Calculated properties

When tetragonal ThOTe(001) in P4/nmm is calculated with r2SCAN+rVV10, the electron affinity χ at the slab's level of theory is 4.96 eV and the IP from the functional used for the slab is 5.56 eV.
When orthorhombic CuAlSeS(101) in I2₁2₁2₁ is calculated with r2SCAN+rVV10, the electron affinity χ at the slab's level of theory is 3.70 eV and the IP from the functional used for the slab is 5.53 eV.
When the (111) surface of Cs2GeCl6 in Fm-3m is calculated with r2SCAN+rVV10, the electron affinity χ at the slab's level of theory is 4.28 eV and the IP from the functional used for the slab is 6.80 eV.
When orthorhombic Ge₂ON₂(110) in Cmc2₁ is calculated with r2SCAN meta-GGA, the electron affinity χ at the slab's level of theory is 3.88 eV and the IP from the functional used for the slab is 7.28 eV.
We ran r2SCAN+rVV10 on tetragonal Ba₂ZnN₂(110) in I4/mmm and found that its electron affinity χ at the slab's level of theory is 2.25 eV and its IP from the functional used for the slab is 2.91 eV.